hexagonal Mn3Ir3CrV (P-6m2), +2% uniaxial strain along [11-20], other dimensions held
functional: PBEsol
remark: doubtful: the cells may be in different spin or electronic states, so their differences needn't come from the stated change
shortest distance from Cr to its first shell of neighbours: 2.516 Å